DFT results

Q: What does RPBE//rev-vdW-DF2 give for the elementary step CH3C(CH2)CH3* + * → CH3C(CH)CH3* + H* on Mo(110)?
A: The activation barrier relative to the adsorbed reactant is 0.53 eV and the ETS relative to the gas-phase reactant is 0.15 eV.

Q: What does rev-vdW-DF2 give for the elementary step CH3CH(CH3)CHC(CH3)CH3* + * → CH3C(CH3)CHC(CH3)CH3* + H* on Ru(10-15) (remark: this method missed its lab check)?
A: The activation barrier relative to the adsorbed reactant is 0.18 eV and the ETS relative to the gas-phase reactant is -1.79 eV.